Computed values

r2SCAN run on Ra7Th(BO3)6 (R-3, #148) finished: shear modulus = 24 GPa, Young's modulus = 60 GPa